Calculated properties

[DFT (PBEsol)] HfSi₄C₅ in I-4, B_C (next to 4 Si), 1 in 20 (remark: doubtful: the moment doesn't fit the electron count, so bands are partly filled on this k-mesh): total spin magnetic moment of the cell = 0.841 Bohr magnetons, largest local spin magnetic moment μ_spin = 0.129 Bohr magnetons
[DFT (LDA)] aluminum nitride (AlN) in F-43m, Nᵢ⁰, 54-atom cell: total spin magnetic moment of the cell = 1 Bohr magnetons, largest local spin magnetic moment μ_spin = 0.595 Bohr magnetons
[DFT (PBE)] CdB2ZrO6 in R-3, Zn substituting for B, 1 in 8: total spin magnetic moment of the cell = 1 Bohr magnetons, largest local spin magnetic moment μ_spin = 0.117 Bohr magnetons
[DFT (LDA)] AgNaF₂ in Pm, O_F (site 5 of 6), 8.33% O: total spin magnetic moment of the cell = 1 Bohr magnetons, largest local spin magnetic moment μ_spin = 0.407 Bohr magnetons
[DFT (r2SCAN)] titanium orthosilicate (TiSiO₄) in P2, Al_Ti (site 2 of 2), 1 in 6: total spin magnetic moment of the cell = 1 Bohr magnetons, largest local spin magnetic moment μ_spin = 0.127 Bohr magnetons
[DFT (PBEsol)] Zr₃GeO₈ in I-42m, Y_Zr (8-fold site), 1 in 6 (remark: doubtful): total spin magnetic moment of the cell = 0.966 Bohr magnetons
[DFT (PBEsol)] germanium monotelluride (GeTe), Sb_Ge in a sheet, 25% Sb (remark: doubtful): total spin magnetic moment of the cell = 0.276 Bohr magnetons, largest local spin magnetic moment μ_spin = 0.064 Bohr magnetons
[DFT (LDA)] Ga₃InSe₂S₂ in P3m1, I_S (next to 3 In), 1 in 8 (remark: doubtful): total spin magnetic moment of the cell = 0.000 Bohr magnetons, largest local spin magnetic moment μ_spin = 0.000 Bohr magnetons
[DFT (PBEsol)] SnGe₃Si₂N₈ in Pm, Nᵢ⁰, 28-atom cell: total spin magnetic moment of the cell = 1 Bohr magnetons, largest local spin magnetic moment μ_spin = 0.233 Bohr magnetons
[DFT (LDA)] β-Ga2Se3 in Cc, neutral Ga vacancy (site 2 of 2), 30-atom cell (remark: doubtful: the moment doesn't fit the electron count, so bands are partly filled on this k-mesh): total spin magnetic moment of the cell = 0.853 Bohr magnetons, largest local spin magnetic moment μ_spin = 0.285 Bohr magnetons
[DFT (LDA)] Al₅P₄As in R3m, v_Al⁰ (site 3 of 5), 30-atom cell (remark: doubtful: the moment doesn't fit the electron count, so bands are partly filled on this k-mesh): total spin magnetic moment of the cell = 0.686 Bohr magnetons, largest local spin magnetic moment μ_spin = 0.151 Bohr magnetons
[DFT (LDA)] InGaAlN3 in P3m1, C substituting for N (next to 1 Al and 3 Ga), 16.7% C (remark: doubtful): total spin magnetic moment of the cell = 0.103 Bohr magnetons, largest local spin magnetic moment μ_spin = 0.070 Bohr magnetons
[DFT (PBEsol)] half-Heusler CoZrSb in F-43m, Co_Sb⁰, 24-atom cell (remark: doubtful: the moment doesn't fit the electron count, so bands are partly filled on this k-mesh): total spin magnetic moment of the cell = 1.349 Bohr magnetons, largest local spin magnetic moment μ_spin = 1.531 Bohr magnetons
[r2SCAN+D3(BJ)-ATM] KRb₃H₂F₂ in I4/mmm, v_H⁰, 32-atom cell: total spin magnetic moment of the cell = 1 Bohr magnetons, largest local spin magnetic moment μ_spin = 0.019 Bohr magnetons
[DFT (PBE)] FeAl₃Co₄ in Im-3m, v_Fe⁰, 32-atom cell: total spin magnetic moment of the cell = 12.65 Bohr magnetons, largest local spin magnetic moment μ_spin = 2.654 Bohr magnetons
[DFT (PBEsol)] GaAl2N3 in P3m1, neutral N vacancy (next to 1 Al and 3 Ga), 24-atom cell (remark: doubtful): total spin magnetic moment of the cell = 0.121 Bohr magnetons, largest local spin magnetic moment μ_spin = 0.005 Bohr magnetons
[DFT (LDA)] HgCd₅S₆ in P3m1, P_S (site 1 of 6), 1 in 18 (remark: doubtful): total spin magnetic moment of the cell = 0.000 Bohr magnetons, largest local spin magnetic moment μ_spin = 0.000 Bohr magnetons
[DFT (PBEsol)] MnCdSe₂ in C2/m, Cd_Mn⁰, 32-atom cell: total spin magnetic moment of the cell = 4.998 Bohr magnetons, largest local spin magnetic moment μ_spin = 4.181 Bohr magnetons
[DFT (PBE)] GaInP₂ in P3m1, v_P⁰ (site 6 of 6), 36-atom cell (remark: doubtful): total spin magnetic moment of the cell = 0.334 Bohr magnetons, largest local spin magnetic moment μ_spin = 0.036 Bohr magnetons
[RPBE] LiCsBr₂ in P4/nmm, v_Li⁰, 32-atom cell (remark: doubtful): total spin magnetic moment of the cell = 0.268 Bohr magnetons, largest local spin magnetic moment μ_spin = 0.120 Bohr magnetons
[PBEsol+D3(BJ)] Cd₂Cl₃Br in P3m1, Se_Br, 1 in 4 (remark: doubtful: the moment doesn't fit the electron count, so bands are partly filled on this k-mesh): total spin magnetic moment of the cell = 0.778 Bohr magnetons, largest local spin magnetic moment μ_spin = 0.456 Bohr magnetons
[PBE+D3] InGa3Se4 in P3m1, Pb substituting for Ga (site 3 of 3), 1 in 12 (remark: doubtful: the moment doesn't fit the electron count, so bands are partly filled on this k-mesh): total spin magnetic moment of the cell = 0.556 Bohr magnetons, largest local spin magnetic moment μ_spin = 0.111 Bohr magnetons
[DFT (PBE)] Ge₃Si₃N₈ in P-6, v_Si⁰, 28-atom cell (remark: doubtful: the moment doesn't fit the electron count, so bands are partly filled on this k-mesh): total spin magnetic moment of the cell = 3.52 Bohr magnetons, largest local spin magnetic moment μ_spin = 0.356 Bohr magnetons
[DFT (PBEsol)] HfZrSi2O8 in I-4m2, neutral Zr vacancy, 48-atom cell: total spin magnetic moment of the cell = 4 Bohr magnetons, largest local spin magnetic moment μ_spin = 0.242 Bohr magnetons